HSE06+D3 run on HfSiTe4 (Cmc2_1) finished: computed bandgap = 0.66 eV
r²SCAN run on Cd3Si8C8 (P3m1) finished: magnetization M = 0.00 μ_B/atom